formula  space group  functional  result
Nb2VRh5  Pbam  DFT (r2SCAN)  abs(CQ) for V 2.53 MHz; position of the highest-frequency peak in the vanadium NQR spectrum 0.498 MHz
BaLaGaS4  P21/m  r2SCAN+rVV10  abs(CQ) for La 50.5 MHz; position of the highest-frequency peak in the lanthanum NQR spectrum 9.74 MHz; Vzz at the Ga nucleus -1.45 ×10²¹ V/m²; gallium electric field gradient (EFG) asymmetry parameter 0.09; abs(CQ) for Ga 6.00 MHz; position of the highest-frequency peak in the gallium NQR spectrum 3.00 MHz
Ag2CuAlTe4  I-4  r2SCAN+rVV10  abs(CQ) for Al 0.316 MHz; position of the highest-frequency peak in the aluminum NQR spectrum 0.095 MHz; Vzz at the Te nucleus 7.69 ×10²¹ V/m²; tellurium electric field gradient (EFG) asymmetry parameter 0.10
Li3Sr2YbBiSb2  Amm2  r2SCAN+rVV10  abs(CQ) for Bi 44.0 MHz; position of the highest-frequency peak in the bismuth NQR spectrum 6.82 MHz; Vzz at the Sb nucleus -4.89 ×10²¹ V/m²; antimony electric field gradient (EFG) asymmetry parameter 0.23; abs(CQ) for Sb 64.2 MHz; position of the highest-frequency peak in the antimony NQR spectrum 19.1 MHz
Ti2ZnIn  I4/mmm  DFT (r2SCAN)  abs(CQ) for Zn 17.4 MHz; position of the highest-frequency peak in the zinc NQR spectrum 5.22 MHz; Vzz at the In nucleus -14.3 ×10²¹ V/m²; indium electric field gradient (EFG) asymmetry parameter 0.00; abs(CQ) for In 268 MHz; position of the highest-frequency peak in the indium NQR spectrum 44.6 MHz
BaPd2Sn  Pmmn  DFT (r2SCAN)  abs(CQ) for Pd 179 MHz; position of the highest-frequency peak in the palladium NQR spectrum 53.6 MHz; Vzz at the Sn nucleus 7.77 ×10²¹ V/m²; tin electric field gradient (EFG) asymmetry parameter 0.67
RbMnOsO6  P312  DFT (r2SCAN)  abs(CQ) for Mn 4.30 MHz; position of the highest-frequency peak in the manganese NQR spectrum 1.19 MHz; Vzz at the O nucleus -4.30 ×10²¹ V/m²; oxygen electric field gradient (EFG) asymmetry parameter 0.92; abs(CQ) for O 2.66 MHz; position of the highest-frequency peak in the oxygen NQR spectrum 0.713 MHz
Rb2HfSe3  Cmcm  r2SCAN+rVV10  abs(CQ) for Hf 637 MHz; position of the highest-frequency peak in the hafnium NQR spectrum 124 MHz
Sr4BiAs2  I-42d  r2SCAN+rVV10  abs(CQ) for Bi 110 MHz; position of the highest-frequency peak in the bismuth NQR spectrum 18.3 MHz; Vzz at the As nucleus -5.59 ×10²¹ V/m²; arsenic electric field gradient (EFG) asymmetry parameter 0.39; abs(CQ) for As 42.0 MHz; position of the highest-frequency peak in the arsenic NQR spectrum 21.5 MHz
MgAu3Ga  Pmmn  DFT (r2SCAN)  abs(CQ) for Ga 35.4 MHz; position of the highest-frequency peak in the gallium NQR spectrum 17.9 MHz
Ag2ZnAl  Imm2  DFT (r2SCAN)  abs(CQ) for Al 1.60 MHz; position of the highest-frequency peak in the aluminum NQR spectrum 0.478 MHz
Sc8CuIn3  P63mc  DFT (r2SCAN)  abs(CQ) for In 72.3 MHz; position of the highest-frequency peak in the indium NQR spectrum 11.2 MHz